DFT results

Formula  Symmetry  Case  Theory  Remark  Computed band gap [eV]
Y$_2$OsNiSi$_4$  Pm  -  PBEsol  -  0.00
KAsF$_6$  C2/m  (010)-oriented surface, 15.4 Å film  HISS  -  9.56
La$_6$Te$_3$SeS$_2$  C2/m  -  HSE06  -  0.00
BaSrMgAs$_2$  Cmc2$_1$  (010)-oriented surface, 17.3 Å film  GW (G₀W₀@r2SCAN)  -  1.79
HgGeSe  Pmn2$_1$  (100)-oriented surface, 7.8 Å film  HISS  -  0.70
HfNi$_2$Te$_3$  C2/m  -  HSE12  -  0.00
PdAg$_5$Sn$_2$  P3m1  (11$\bar{2}$0)-oriented surface, 6.1 Å film  HSE06  -  0.00
Ba3SiI2  Fddd  (010) surface, 3.5 Å film  HSE06  -  0.94
SbTeBr  P3m1  isolated sheet, 2 layers  HSE12  -  1.11
CrRh  Cmmm  (100)-oriented surface, 11.4 Å film  HSE06  -  0.00
CsPbBr3  P4/mbm  -  HSE06  -  2.54
IrSbS  Pca21  (100) surface, 12.1 Å film  HSE06  -  0.79
NiCu  P6$_3$/mmc  (10$\bar{1}$0)-oriented surface, 8.6 Å film  PBEsol+DMFT  -  0.00
Mg$_2$Al$_2$Se$_3$Te$_2$  P$\bar{3}$m1  -  HSE06+D3  -  2.63
Y3MnAl3Ge2  P-62m  (10-10) surface, 11.9 Å film  HSE06  not the ground state  0.00
Y4Sc2O9  P21/c  -  HSE06  -  5.22